DFT results

CaY3C6 [#161] was studied in DFT (r2SCAN), where its volume equals 14 Å³ per atom.